BaSrLaNbO6 (space group Cm); mBJ (remark: doubtful); directionally averaged hole effective mass (harmonic mean) 3.930 m_e
NbAu7 (space group Fm-3m); r²SCAN (remark: doubtful: the cells may be in different spin or electronic states, so their differences needn't come from the stated change); bulk modulus B0 160 GPa
Al2B6N5P3 (space group P3m1), under uniaxial strain of +1% in the [1-100] direction; LDA; computed minimum direct band gap 0.956 eV
BeSnPBi (space group Cc); PBEsol; volume per atom 24 Å³/atom
Cu4InGaAl2S8 (space group Amm2); LDA (remark: doubtful: it includes the strain energy of another functional's geometry); ΔHf -0.8 eV per atom
Zr2AuAg (space group Pmma); r²SCAN; electronic density of states near the Fermi level (within about 0.2 eV) 0.529 states/eV per atom
Sc2Se3 (space group R-3); r²SCAN; computed minimum direct band gap 1.519 eV; vs experiment: Sc2Se3 (Fddd): band gap = 2.13 eV
Ba2LaRuO6 (space group R-3), +1.6% strain along [1-100], no Poisson relaxation; vdW-DF2; net spin moment 0.3 μ_B/atom
TlNiScF6 (space group P312); DD-RSH-CAM; net spin moment 0.2 μ_B/atom
Ba4SbBr5 (space group C2/m); HSE06; volume per atom 41 Å³/atom
Sn2MnSe3S3 (space group Cm), +1.5% biaxial strain parallel to (001), zero out-of-plane strain; PBEsol+DMFT; computed band gap 0.7 eV
Ag2CrSe2F (space group Pmmn), ferromagnetically ordered; mBEEF; net spin moment 0.5 μ_B/atom